Computed values

Q: What does r2SCAN+rVV10 give for a surface Si atom (bonded to 3 N, and to F of the adsorbate; 0.2 Å below the adsorbate-free surface's top heavy atom; one of 3 alike) beside reacted WF6 (split into F4W (on N and Si) and 2 × F (on Si)) on clean β-Si3N4(0001) surface (adsorbate coverage of 0.67 per nm²) (remark: the surface is metastable, as it has a lower form; other products may be lower)?
A: The shortest bond length Si-N is 1.69 Å, the longest bond length Si-N is 1.73 Å and the bond length Si-F (to the adsorbate) is 1.59 Å.